- elpasolite Cs₂NaScCl₆, in the Cs₂NaTbCl₆ lattice: r2SCAN K0 15 GPa
- Pb₄Po₃Te (Pm-3m): HISS K0 43 GPa
- Mn₃Al₃SiGe₂ (Aem2): MACE-MPA-0 (machine-learned potential) K0 123 GPa
- HfZrTi2Si8 (Pm): SevenNet-l3i5 (machine-learned potential) K0 132 GPa